DFT results

Crystal  Symmetry  Theory  Magnetization M [Bohr magnetons per atom]
rhombohedral C60 polymer (carbon)  -  r²SCAN+rVV10  0.00
FeMgCaNaSi₄O₁₂  #5  r²SCAN+U  0.00